Computed values

formula, space group, method, lowest optical phonon at the zone centre (negative if imaginary) [cm⁻¹]
Pd2Au3In8, Cmmm, PET-OMat-S (machine-learned potential), 22.42
Sn2Si3C2Ge3, I-4m2, DFT-PBEsol, 52.15
MgLaZnIn2, I-4m2, DFT-PBEsol, 51.07
TiRhAs, P-62m, DFT-PBEsol, 79.08
CoCu2Al4, Cm, DFT-r2SCAN, 91.04
Mg7In2Ga2, C2/m, PET-OMat-S (machine-learned potential), 35.84
Cu2CoBr4, I-42m, DFT-PBEsol, 52.09
Pd5Zn6, C2/m, PET-OMat-S (machine-learned potential), 53.30